Computed values

In$_{2}$Al$_{4}$P$_{3}$As$_{3}$ (P3m1, #156), Sb substitutional on P (site 3 of 3), 1 in 12 by DFT (r2SCAN) → a 4.051 Å, unit-cell edge length c 20.04 Å, average distance from the impurity site to the 4 nearest atoms 2.648 Å, relative variation of the volume per atom 1.491 %
Mg$_{3}$Sn$_{5}$O$_{8}$ (P4mm, #99) by r²SCAN+rVV10 → a 5.459 Å, unit-cell edge length c 8.893 Å, calculated density 4.978 g/cm³, average nearest-neighbor distance 2.054 Å, mean interatomic distance between magnesium and its 4 nearest neighbouring atoms 1.978 Å
Na2PtTe2 (Cmc21), As substituting for Te (5-fold site), 1 in 12 by DFT (r2SCAN) → a 3.929 Å, lattice constant b 11.42 Å, unit-cell edge length c 12.12 Å, average distance from the impurity site to the 2 nearest atoms 2.435 Å, relative variation of the volume per atom -0.994 %
Ag$_{2}$SiSeTe$_{2}$ (Cmc2$_{1}$, #36) by hybrid DFT (HSE06) → a 13.21 Å, lattice constant b 7.555 Å, unit-cell edge length c 6.881 Å, calculated density 5.590 g/cm³, average nearest-neighbor distance 2.515 Å, minimum nearest-neighbour distance 2.354 Å
alpha′-Ag3In (Pm-3m), Ta substituting for Ag, 1 in 24 by DFT (r2SCAN) → a 4.187 Å, average distance from the impurity site to the 12 nearest atoms 2.961 Å, relative variation of the volume per atom 0.144 %
CaPd3Au2 (P6/mmm) by DFT (r2SCAN) → a 5.395 Å, unit-cell edge length c 4.510 Å
CsThS2F (P21/m) by DFT (r2SCAN) → a 8.374 Å, lattice constant b 4.221 Å, unit-cell edge length c 9.441 Å, calculated density 4.678 g/cm³, average nearest-neighbor distance 2.585 Å, β (conventional cell) 107.6 °
BaYSe2H (P4/mmm) by hybrid DFT (HSE06) → a 5.542 Å, unit-cell edge length c 4.291 Å, calculated density 4.853 g/cm³, average nearest-neighbor distance 2.668 Å, mean interatomic distance between selenium and its 2 nearest neighbouring atoms 2.771 Å